DFT results

r²SCAN run on Sn3Ni2Sr3 (space group C2/m) finished: number of 3d electrons per nickel atom in filled states = 9.0, centre of gravity of the occupied Ni 3d states with respect to the Fermi energy = -1.70 eV, number of 5s electrons per tin atom in filled states = 1.7, centre of gravity of the occupied Sn 5s states with respect to the Fermi energy = -7.28 eV, number of 5p electrons per tin atom in filled states = 3.5, centre of gravity of the occupied Sn 5p states with respect to the Fermi energy = -2.06 eV
r²SCAN run on Al2NbHf3 (space group P-3m1) finished: number of 5d electrons per hafnium atom in filled states = 3.1, centre of gravity of the occupied Hf 5d states with respect to the Fermi energy = -1.73 eV, number of 4d electrons per niobium atom in filled states = 4.3, centre of gravity of the occupied Nb 4d states with respect to the Fermi energy = -1.39 eV, number of 3p electrons per aluminum atom in filled states = 2.4, centre of gravity of the occupied Al 3p states with respect to the Fermi energy = -2.31 eV
r²SCAN run on CoMn3W2 (space group R-3m) finished: number of 5d electrons per tungsten atom in filled states = 5.1, centre of gravity of the occupied W 5d states with respect to the Fermi energy = -2.67 eV, number of 3d electrons per manganese atom in filled states = 5.8, centre of gravity of the occupied Mn 3d states with respect to the Fermi energy = -2.81 eV, number of 3d electrons per cobalt atom in filled states = 7.8, centre of gravity of the occupied Co 3d states with respect to the Fermi energy = -2.48 eV
r²SCAN run on Na2SrZrF8 (space group I-4) finished: number of 4d electrons per zirconium atom in filled states = 1.4, barycentre of the filled part of the Zr 4d band referenced to the valence band edge E_v = -2.59 eV, number of 2p electrons per fluorine atom in filled states = 5.7, barycentre of the filled part of the F 2p band referenced to the valence band edge E_v = -1.28 eV
r²SCAN+rVV10 run on ReHgO4 (space group P21/c) finished: number of 5d electrons per mercury atom in filled states = 9.9, barycentre of the filled part of the Hg 5d band referenced to the valence band edge E_v = -4.61 eV, number of 5d electrons per rhenium atom in filled states = 3.9, barycentre of the filled part of the Re 5d band referenced to the valence band edge E_v = -4.96 eV, number of 2p electrons per oxygen atom in filled states = 4.7, barycentre of the filled part of the O 2p band referenced to the valence band edge E_v = -2.86 eV
r²SCAN+rVV10 run on HgCsBr2F (space group P21/m) finished: number of 5p electrons per cesium atom in filled states = 6.0, barycentre of the filled part of the Cs 5p band referenced to the valence band edge E_v = -6.28 eV, number of 5d electrons per mercury atom in filled states = 9.9, barycentre of the filled part of the Hg 5d band referenced to the valence band edge E_v = -5.45 eV, number of 4p electrons per bromine atom in filled states = 5.6, barycentre of the filled part of the Br 4p band referenced to the valence band edge E_v = -1.38 eV
r²SCAN run on ZnRh3La3 (space group Cmcm) finished: number of 3d electrons per zinc atom in filled states = 9.9, centre of gravity of the occupied Zn 3d states with respect to the Fermi energy = -7.25 eV
r²SCAN+U run on Mn2Si2O7 (space group C2/m) finished: number of 3d electrons per manganese atom in filled states = 4.9, barycentre of the filled part of the Mn 3d band referenced to the valence band edge E_v = -2.95 eV, number of 3p electrons per silicon atom in filled states = 0.9, barycentre of the filled part of the Si 3p band referenced to the valence band edge E_v = -4.54 eV, number of 2p electrons per oxygen atom in filled states = 5.1, barycentre of the filled part of the O 2p band referenced to the valence band edge E_v = -2.88 eV
r²SCAN run on SrGe4O9 (space group P321) finished: number of 4s electrons per germanium atom in filled states = 0.6, barycentre of the filled part of the Ge 4s band referenced to the valence band edge E_v = -7.11 eV, number of 4p electrons per germanium atom in filled states = 1.0, barycentre of the filled part of the Ge 4p band referenced to the valence band edge E_v = -3.95 eV, number of 2p electrons per oxygen atom in filled states = 5.0, barycentre of the filled part of the O 2p band referenced to the valence band edge E_v = -2.15 eV
r²SCAN+rVV10 run on C16H11N3PtS4 (space group P-1) finished: number of 5d electrons per platinum atom in filled states = 8.5, barycentre of the filled part of the Pt 5d band referenced to the valence band edge E_v = -3.02 eV, number of 2p electrons per carbon atom in filled states = 2.6, barycentre of the filled part of the C 2p band referenced to the valence band edge E_v = -5.98 eV, number of 2p electrons per nitrogen atom in filled states = 3.3, barycentre of the filled part of the N 2p band referenced to the valence band edge E_v = -5.78 eV
r²SCAN run on BaPd8O16 (space group Pc) finished: number of 5p electrons per barium atom in filled states = 5.9, centre of gravity of the occupied Ba 5p states with respect to the Fermi energy = -12.43 eV, number of 4d electrons per palladium atom in filled states = 7.9, centre of gravity of the occupied Pd 4d states with respect to the Fermi energy = -4.71 eV, number of 2p electrons per oxygen atom in filled states = 4.8, centre of gravity of the occupied O 2p states with respect to the Fermi energy = -4.56 eV
r²SCAN run on CsCe2P3O12 (space group R-3c) finished: number of 3p electrons per phosphorus atom in filled states = 1.0, barycentre of the filled part of the P 3p band referenced to the valence band edge E_v = -4.54 eV, number of 2p electrons per oxygen atom in filled states = 4.9, barycentre of the filled part of the O 2p band referenced to the valence band edge E_v = -2.26 eV
r²SCAN+U run on CrCuO2 (space group C2/m) finished: number of 3d electrons per copper atom in filled states = 9.6, barycentre of the filled part of the Cu 3d band referenced to the valence band edge E_v = -1.59 eV, number of 3d electrons per chromium atom in filled states = 4.1, barycentre of the filled part of the Cr 3d band referenced to the valence band edge E_v = -3.00 eV, number of 2p electrons per oxygen atom in filled states = 5.1, barycentre of the filled part of the O 2p band referenced to the valence band edge E_v = -4.89 eV
r²SCAN run on UCu2Rb2S4 (space group C2/m) finished: number of 4p electrons per rubidium atom in filled states = 6.0, barycentre of the filled part of the Rb 4p band referenced to the valence band edge E_v = -12.09 eV, number of 3d electrons per copper atom in filled states = 9.7, barycentre of the filled part of the Cu 3d band referenced to the valence band edge E_v = -2.48 eV, number of 6d electrons per uranium atom in filled states = 2.4, number of 5f electrons per uranium atom in filled states = 2.9
r²SCAN+rVV10 run on Ag2Te3 (space group R-3m) finished: number of 4d electrons per silver atom in filled states = 9.8, centre of gravity of the occupied Ag 4d states with respect to the Fermi energy = -4.84 eV, number of 5s electrons per tellurium atom in filled states = 1.9, centre of gravity of the occupied Te 5s states with respect to the Fermi energy = -11.53 eV, number of 5p electrons per tellurium atom in filled states = 4.3, centre of gravity of the occupied Te 5p states with respect to the Fermi energy = -3.16 eV
r²SCAN run on RuSe2 (space group Pa-3) finished: number of 4d electrons per ruthenium atom in filled states = 7.2, barycentre of the filled part of the Ru 4d band referenced to the valence band edge E_v = -1.57 eV, number of 4p electrons per selenium atom in filled states = 4.1, barycentre of the filled part of the Se 4p band referenced to the valence band edge E_v = -3.85 eV
r²SCAN+rVV10 run on SnMgSrSe4 (space group Fdd2) finished: number of 5s electrons per tin atom in filled states = 1.3, barycentre of the filled part of the Sn 5s band referenced to the valence band edge E_v = -7.57 eV, number of 5p electrons per tin atom in filled states = 2.1, number of 4p electrons per selenium atom in filled states = 5.0, barycentre of the filled part of the Se 4p band referenced to the valence band edge E_v = -1.59 eV
r²SCAN+U run on RhNiY2O6 (space group C2/m) finished: number of 4d electrons per yttrium atom in filled states = 1.2, barycentre of the filled part of the Y 4d band referenced to the valence band edge E_v = -3.83 eV, number of 3d electrons per nickel atom in filled states = 8.2, barycentre of the filled part of the Ni 3d band referenced to the valence band edge E_v = -3.22 eV, number of 4d electrons per rhodium atom in filled states = 7.0, barycentre of the filled part of the Rh 4d band referenced to the valence band edge E_v = -3.26 eV
r²SCAN run on SnGaTi4C2 (space group P-6m2) finished: number of 5s electrons per tin atom in filled states = 1.4, centre of gravity of the occupied Sn 5s states with respect to the Fermi energy = -7.88 eV, number of 5p electrons per tin atom in filled states = 2.9, number of 2p electrons per carbon atom in filled states = 3.4, centre of gravity of the occupied C 2p states with respect to the Fermi energy = -3.63 eV
r²SCAN run on Zn9Mg2Ca (space group R-3m) finished: number of 3d electrons per zinc atom in filled states = 10, centre of gravity of the occupied Zn 3d states with respect to the Fermi energy = -7.92 eV
r²SCAN+rVV10 run on C12H19NO2 (space group Cc) finished: number of 2p electrons per nitrogen atom in filled states = 3.5, barycentre of the filled part of the N 2p band referenced to the valence band edge E_v = -4.89 eV
r²SCAN run on CuHf2Ge (space group P21/m) finished: number of 5d electrons per hafnium atom in filled states = 3.1, centre of gravity of the occupied Hf 5d states with respect to the Fermi energy = -1.96 eV, number of 3d electrons per copper atom in filled states = 9.6, centre of gravity of the occupied Cu 3d states with respect to the Fermi energy = -3.72 eV, number of 4s electrons per germanium atom in filled states = 1.3, centre of gravity of the occupied Ge 4s states with respect to the Fermi energy = -9.20 eV
r²SCAN run on Ga3CoZr2 (space group P63/mmc) finished: number of 4d electrons per zirconium atom in filled states = 3.1, centre of gravity of the occupied Zr 4d states with respect to the Fermi energy = -1.87 eV, number of 3d electrons per cobalt atom in filled states = 7.8, centre of gravity of the occupied Co 3d states with respect to the Fermi energy = -1.97 eV, number of 4s electrons per gallium atom in filled states = 1.0, centre of gravity of the occupied Ga 4s states with respect to the Fermi energy = -7.12 eV
r²SCAN run on Sn2Y4N (space group I4/mmm) finished: number of 2p electrons per nitrogen atom in filled states = 4.1, centre of gravity of the occupied N 2p states with respect to the Fermi energy = -4.06 eV